First-principles data

| Compound | System | Method | Remark | Relative energy ΔE referenced to 0.625 perovskite SrTiO3 and 0.375 perovskite YAlO3 [meV per formula unit] |
|---|---|---|---|---|
| SrTiO3-based perovskite alloy with 3 Y on the Sr sublattice and 3 Al on the Ti sublattice per 8 formula units | one quasi-random structure, cell and atomic positions fully optimized | HSE06 on r²SCAN+rVV10 geometries | not checked against measurements | 201.2 |